{"compound": "MgVO3", "space_group": "Pnma", "method": "r2SCAN+U and HSE06", "ion-clamped dielectric constant": 5.68, "n": 2.38, "birefringence": 0.163, "reflectance R (hν < Eg)": 0.167, "αe [Å³ per formula unit]": 6.93, "highest polar longitudinal optical phonon frequency [cm-1]": 867}
{"compound": "K4BaBr6", "space_group": "Cmcm", "method": "HSE", "ion-clamped dielectric constant": 2.64, "n": 1.62, "birefringence": 0.026, "reflectance R (hν < Eg)": 0.057, "αe [Å³ per formula unit]": 32.9}